the cubic double perovskite MoFeSr2O6(210) surface was studied in r2SCAN, where its work function equals 3.34 eV.